Simulation summary

At the r2SCAN meta-GGA level, Sb at a substitutional site (Sb_Ti) in α-titanium (remark: the same calculation in PBEsol missed its lab check) shows a V_rel of 2.6 Å^3, a strain derivative of the formation energy under tensile biaxial strain in the (001) plane of 1 meV/% and a ∂E_form/∂ε for [100] uniaxial loading with free lateral relaxation, tensile strain positive of 0 meV/%.
At the RPBE on rescaled PBEsol geometries level, the (1 1 2̄ 14) free surface of ruthenium metal (space group P6₃/mmc, hexagonal) (stepped surface with (0001) terraces, unreconstructed) (remark: not checked against measurements) shows a surface energy per unit area of 2.7 J/m2.
At the r²SCAN+rVV10 level, one NO molecule in non-crystalline SiCN hydrogenated to 39 at.% H (cell formula Si₃₆N₂₂C₂₈H₅₄) (transition-state structure in one cell's limiting constriction, whose centre lies 1.97 Å from the nearest atom of the undistorted network, shortest contact 2.09 Å from guest N to host H) (remark: the glass is a bond-switching model; the search can miss sites where the gas takes an electron or reacts) shows a net charge of the molecule from Bader analysis of -0.05 e, an on-molecule spin as a fraction of the free-molecule spin (S/S_free) of 0.96, a molecular bond length d of 1.166 Å, a largest shift in position of a host atom of 0.32 Å and a strain energy of the glass network of 0.12 eV.
At the r²SCAN-D4//ωB97X-D3(BJ) level, the dissociative (e,2e) reaction of gas-phase MgHCl leading to neutral MgH and the Cl⁺ ion (remark: not checked against measurements) shows a thermochemical onset at 0 K of 17.84 eV.